DFT results

Q: What does rev-vdW-DF2 give for Nb9Te4Se2 (C2/m) (remark: doubtful: the average over energy may be far from the value at the Fermi level itself, and can even change the other way)?
A: The DOS within ~0.4 eV of EF is 0.558 states/eV per atom.

Q: What does Hartree-Fock give for 3R-MoS2?
A: The calculated energy band gap is 5.7 eV.

Q: What does DFT-r2SCAN give for a neutral missing C atom (V_C) (site 6 of 8) in Ta5Zr3C8 (Cm, monoclinic) (pure-element reservoirs, 48-atom supercell)?
A: The defect formation enthalpy ΔHf is 0.9 eV.

Q: What does DFT-PBEsol give for the (11-20) facet of BiIn2Ni2 (P3m1, trigonal) (4.4 Å thick layer)?
A: The mean distance to the closest neighbouring atom is 2.533 angstrom, the separation of the film's two opposite outermost atomic planes is 3.552 angstrom and the shortest interatomic contact is 2.356 angstrom.

Task: estimate the DFT-HSE06 result for the (100) facet of KRbS (Pnma, orthorhombic) (12.2 Å thick layer).
Answer: calculated energy band gap 2.3 eV

Task: estimate the DFT-r2SCAN result for the (110) facet of PdCsBr3 (C2/c, monoclinic) (12.7 Å thick layer).
Answer: surface energy 0.1 J m⁻²

Task: estimate the HSEsol result for the (111) facet of vacancy-ordered double perovskite PdRb2I6 (6.4 Å thick layer).
Answer: calculated minimum direct band gap 1.181 eV

Q: What does DFT-PBEsol give for akimotoite (MgSiO3) (R-3)?
A: The calculated largest energy gap near the Fermi level is 6.016 eV and the calculated occupied-unoccupied gap is 6.016 eV.
In experiments on MgSiO3 (enstatite, Pbca), the band gap is 8.8 eV (300 K, normal-incidence specular reflectance).

Q: What does DFT-r2SCAN give for Cd at the In position (Cd_In) (next to 10 In and 2 Y) in In7Y (Fm-3m, cubic) (1 in every 28 substituted)?
A: The DOS within ~0.4 eV of EF is 0.459 states/eV per atom.

Q: What does DFT (LDA) give for the (10-10) facet of In5Sr (P6/mmm, hexagonal) (9.0 Å thick layer) (remark: doubtful: it includes the strain energy of another functional's geometry)?
A: The surface energy is 0.7 J m⁻².

Q: What does SevenNet-l3i5 (machine-learned potential) give for a neutral F vacancy in POF (P21) (36-atom cell, from the pure elements) (remark: doubtful: it includes the strain energy of another functional's geometry)?
A: The defect formation enthalpy ΔHf is 4.2 eV.

Q: What does DFT-HSE06 give for NbMoCr3C2 (Cm)?
A: The DOS within ~0.4 eV of EF is 0.406 states/eV per atom and the ΔH_mix relative to Mo2Cr3C2 (C2/m) and Nb2Cr3C2 (C2/m) is 6.521 meV per atom.

Task: estimate the DFT-r2SCAN result for neutral antisite Sb on the In sublattice (Sb_In) (site 5 of 5) in ordered In0.625Al0.375As0.75Sb0.25 (P1, triclinic) (32-atom supercell).
Answer: calculated occupied-unoccupied gap 0.101 eV

Q: What does AM05 give for Ge substituting for Se in wurtzite MgSe (P63mc) (1 in 24) (remark: doubtful: it includes the strain energy of another functional's geometry)?
A: The energy of substitution is 4.9 eV.

Q: What does rev-vdW-DF2 give for the (101) facet of TlSe-type InTlTe2 (5.4 Å thick layer)?
A: The EA is 4.2 eV.

Q: What does DFT-HSE06 give for the (110) facet of Nb3Ti (Fm-3m, cubic) (4.6 Å thick layer) (remark: doubtful: it includes the strain energy of another functional's geometry)?
A: The surface energy is 2.1 J m⁻².

Task: estimate the GW (G0W0@HSE06) result for ordered TlAl0.5Ga0.5Se2 (I-42m, tetragonal).
Answer: calculated energy band gap 1.2 eV

Task: estimate the DFT-HSE06 result for P at the O position (P_O) (site 2 of 3) in InKGe2O6 (C2/c, monoclinic) (1 in every 24 substituted).
Answer: calculated largest energy gap near the Fermi level 2.363 eV, calculated occupied-unoccupied gap 2.363 eV, total spin moment per cell 1 μB and max. atomic spin moment ms 0.442 μB

Task: estimate the SevenNet-l3i5+D3(BJ) (machine-learned potential) result for NiKCsCl5 (Imm2, orthorhombic).
Answer: formation energy per atom -1.3 eV/atom

Task: estimate the DFT (LDA) result for In6ZnP5As2 (C2, monoclinic) (dopants on nearby sites) (remark: doubtful: it includes the strain energy of another functional's geometry).
Answer: pair interaction energy (negative = attractive) 0.115 eV

Task: estimate the optB88-vdW result for Li substituting for Mg (next to 1 Au, 8 Mg and 3 Pt) in Mg7Pt2Au2 (Imm2) (2.86% Li).
Answer: DOS within ~0.4 eV of EF 0.338 states/eV per atom

Task: estimate the PET-OMat-S (machine-learned potential) result for AuCuY2Mg3 (Amm2, orthorhombic).
Answer: S-wave velocity of the polycrystalline material 1.804 km/s and elastic Debye temperature θD 210.9 K

Q: What does DFT-PBEsol give for the (101) facet of AuZrGe2 (P4/nmm, tetragonal) (14.4 Å thick layer)?
A: The mean distance to the closest neighbouring atom is 2.681 angstrom, the separation of the film's two opposite outermost atomic planes is 14.46 angstrom and the shortest interatomic contact is 2.551 angstrom.

Task: estimate the r2SCAN+D3(BJ) result for PtPdAgB (R3m).
Answer: DOS within ~0.4 eV of EF 0.220 states/eV per atom